{"formula": "Ti4N3", "sg": "Pm-3m, #221", "xc": "DFT-r2SCAN", "net moment [μB/atom]": 0.17}